Calculated properties

hexagonal BSCl (P6₃mc, no. 186) by HSE06+D3 => formation energy -0.7 eV/atom